First-principles data

We ran PBEsol on SrCa in Pm-3m and found that its density of states within about 0.2 eV of the Fermi level is 1.488 states/eV per atom, its mean Fermi velocity is 2.474 10⁵ m/s, its shear modulus (Hill average) is 6.08 GPa, its Young's modulus (Hill average) is 15.99 GPa, its energy relative to the Pmma structure is 7.80 meV/atom and its Poisson's ratio (Hill average) is 0.315.
When ordered Hf0.8Ti0.2C in Immm (+0.8% biaxial strain in the (100) plane) is calculated with PBEsol, the density of states within about 0.2 eV of the Fermi level is 0.146 states/eV per atom, the energy relative to the unstrained cell is 2.420 meV/atom and the mean in-plane stress, positive in tension is 4.432 GPa.
When CoHf2 in Fm-3m is calculated with RPBE, the density of states within about 0.2 eV of the Fermi level is 0.843 states/eV per atom, the mean Fermi velocity is 3.562 10⁵ m/s, the shear modulus (Hill average) is 27.86 GPa, the Young's modulus (Hill average) is 77.91 GPa, the elastic constant C11 is 236.5 GPa and the elastic constant C12 is 73.24 GPa.
We ran PBE on Ni2Zn2SbAs in P4mm (-0.5% uniaxial strain along [001]) and found that its density of states within about 0.2 eV of the Fermi level is 0.406 states/eV per atom.
When Ag3P in Pmm2 is calculated with rSCAN, the density of states within about 0.2 eV of the Fermi level is 0.268 states/eV per atom.
We ran LDA on copper(II) sulfide (CuS) in P6_3mc and found that its density of states within about 0.2 eV of the Fermi level is 0.707 states/eV per atom, its mean Fermi velocity is 4.725 10⁵ m/s and its energy relative to the P63/mmc structure is 32.40 meV/atom.
When LaCoO2Se in Pmm2 is calculated with PBEsol, the density of states within about 0.2 eV of the Fermi level is 0.637 states/eV per atom, the shear modulus (Hill average) is 45.54 GPa, the Young's modulus (Hill average) is 120.3 GPa, the Poisson's ratio (Hill average) is 0.321, the longitudinal speed of sound in a polycrystal is 5.105 km/s and the transverse speed of sound in a polycrystal is 2.624 km/s.
We ran rev-vdW-DF2 on VMoSeTe3 in P3m1 (on the lattice of WMoSeTe3) (remark: doubtful) and found that its density of states within about 0.2 eV of the Fermi level is 0.288 states/eV per atom and its spin polarisation near the Fermi level is -11.55 %.
When In2ScAlO6 in P4/mmm (on the lattice of La2ScAlO6) is calculated with r²SCAN, the density of states within about 0.2 eV of the Fermi level is 0.289 states/eV per atom.
We ran PBE on ordered Zr0.5Ti0.5N in R-3m and found that its density of states within about 0.2 eV of the Fermi level is 0.409 states/eV per atom, its mean Fermi velocity is 6.477 10⁵ m/s and its energy relative to the C2/m structure is -4.63 meV/atom.
We ran r²SCAN on Ni2InSb in Pmn2_1 (-4.5% uniaxial strain along [001], other dimensions held) and found that its density of states within about 0.2 eV of the Fermi level is 0.412 states/eV per atom.
We ran PBEsol on PtAuZn2Ge2 in R3m and found that its density of states within about 0.2 eV of the Fermi level is 0.348 states/eV per atom.
When NiSBr in Pmmn is calculated with PBEsol, the density of states within about 0.2 eV of the Fermi level is 0.567 states/eV per atom.
When PtNiGe in P3m1 is calculated with PBE, the density of states within about 0.2 eV of the Fermi level is 0.469 states/eV per atom, the Drude plasma energy (mean over directions) is 4.945 eV, the Drude plasma energy (in the basal plane) is 5.154 eV, the Drude plasma energy (along c) is 4.500 eV, the resistivity times mean free path, ρλ (mean over directions) is 11.67 10⁻¹⁶ Ω m² and the resistivity times mean free path, ρλ (in the basal plane) is 11.46 10⁻¹⁶ Ω m².
We ran LDA on CoCu in Pm-3m and found that its density of states within about 0.2 eV of the Fermi level is 0.853 states/eV per atom, its mean Fermi velocity is 3.173 10⁵ m/s, its spin polarisation near the Fermi level is -74.48 % and its largest spin moment on one atom is 1.364 μB.
We ran rev-vdW-DF2 on SnMoSe4 in P-6m2 (+0.75% biaxial strain in the (0001) plane) and found that its density of states within about 0.2 eV of the Fermi level is 0.314 states/eV per atom.